First-principles data

When a surface Hf atom (bonded to 5 O and N, and to C of the adsorbate; 1.3 Å below the adsorbate-free surface's top heavy atom) beside intact adsorbed CO on aminated monoclinic HfO2(001), with 3.8 bridging NH2 and 3.8 bridging OH per nm² (coverage 0.95 per nm²) is calculated with HSE06 ΔSCF on r2SCAN+rVV10 geometries (remark: its lab check passed, but had no case like this; the surface is metastable, as it has a lower form; its calibration, in a metal, may not carry over; less sure for a transition metal in a compound), the binding energy E_b of the hafnium 4f7/2 level with respect to the vacuum level of the surface without adsorbates (calibrated to one measured line) is 20.59 eV.